DFT results

* Hg$_4$S$_3$Te$_3$Zn$_2$ [P3m1], at 3 gigapascals: B3LYP computed energy gap 0.61 eV
* TaAg6Sb [P4/mmm]: HSE06 (remark: doubtful: it relaxed to a cell whose proportions differ from the given one's by over 8%) computed energy gap 0.00 eV
* Co4EuP3 [P4/mmm, #123]: HSE06 electronic DOS in a window of about ±0.2 eV centered on the Fermi energy 0.262 states/eV per atom, spin polarization around the Fermi energy 5.13 %, largest single-site spin moment (m$_{max}$) 6.854 Bohr magnetons
* Al$_3$Ti$_2$W [Amm2], under uniaxial strain of -1.2% in the [001] direction: rSCAN electronic DOS in a window of about ±0.2 eV centered on the Fermi energy 0.637 states/eV per atom
* Ge$_2$LiP$_3$ [Cc]: HSE06 computed energy gap 1.26 eV
* Ag$_6$InNi$_2$ [Immm]: r2SCAN+rVV10 ΔH$_f$ 0.14 eV/atom
* ordered Ga$_{0.4}$Al$_{0.6}$N [I4/mmm]: HSE06 a-axis length 2.906 angstrom, cell length c 20.57 angstrom, crystallographic density D$_x$ 5.554 g/cc, avg. NN distance r$_{NN}$ 2.032 angstrom
* F$_2$OP$_2$Sr$_2$Ti$_2$ [I4/mmm]: SevenNet-0 (machine-learned potential) (remark: without LO-TO splitting) highest-frequency Γ mode without LO–TO splitting 438 cm^-1
* B$_2$In$_2$PSb$_3$ [R3m]: PBEsol ΔH$_f$ 0.30 eV/atom
* C10H7P3 [P-1]: MS0 (remark: doubtful: it includes the strain energy of another functional's geometry) ΔH$_f$ 0.11 eV/atom
* TaTi2SiC4 [P3m1]: LDA electronic DOS in a window of about ±0.2 eV centered on the Fermi energy 0.300 states/eV per atom
* Al$_2$As$_3$B [Imm2], shear strain of +2.25% between the [001] and [100] directions: PBEsol (remark: doubtful) one-third of the trace of the high-frequency dielectric tensor 10.86, isotropically averaged refractive index n(λ → ∞) 3.295